Simulation summary

transition state of the gas-phase protolysis MoCp2Cl2 + HCOOH → Mo(HCOO)CpCl2 + CpH, singlet-state reaction by ωB97X-D3(BJ) -> Mo-C distance (breaking bond) 2.17 Å, Mo-C Mayer bond order (breaking bond) 1.71, H-O distance (breaking bond) 1.33 Å, H-O Mayer bond order (breaking bond) 0.38, Mo-O distance (forming bond) 2.10 Å, Mo-O Mayer bond order (forming bond) 0.58